Compound, Space group, Method, Remark, K4Sb2O5–K4Bi2O5 mixing energy (Amm2 endmembers as reference) [meV per atom]
Bi1 K4 O5 Sb1, No. 38, MACE-MPA-0 (machine-learned potential), doubtful: the cell and its end members may not have kept one structure, 16.59